t-hafnium dioxide, (100) surface plane, 9.0-Å-thick slab by r2SCAN → ionization energy 5.29 eV